Calculated properties

| compound | symmetry | method | n(589 nm) at 4° from c | index of refraction at 589 nm approximately perpendicular to the bc-plane | refractive index along the b axis at 589 nm |
|---|---|---|---|---|---|
| PdRuO4 | P21/c, No. 14 | r2SCAN shifted to the HSE06 gap | 3.24 | 3.47 | 3.51 |